r²SCAN+rVV10 predicts that Au3TaTe4 (gold tantalum telluride) (space group P-43m) (temperature: 300) has a maximum directional lattice thermal conductivity at room temperature from the Boltzmann transport equation with r2SCAN of 1.84 W m⁻¹ K⁻¹, an isotopically pure average lattice thermal conductivity at room temperature (r2SCAN, BTE) of 1.85 W m⁻¹ K⁻¹, a four-phonon scattering fraction for heat-carrying modes at room temperature from the Boltzmann transport equation with r2SCAN of 20.4 %, a r2SCAN BTE mean free path Λ50 at 50% thermal conductivity accumulation at room temperature of 91.5 nm, a κL along a at room temperature (BTE, r2SCAN) of 1.84 W m⁻¹ K⁻¹ and a BTE-calculated b-direction phonon thermal conductivity κph at room temperature in r2SCAN of 1.84 W m⁻¹ K⁻¹.
r²SCAN gives olivine-type Mn2GeTe4 (100) a surface energy of 0.18 J m⁻².
LDA predicts that the Hg-Cd compound Hg6Cd (space group R-3) has a formation energy per atom of 0.00 eV/atom.
r²SCAN+rVV10 predicts that NF3 (101) (space group Pnma) has a surface energy of 0.08 J m⁻².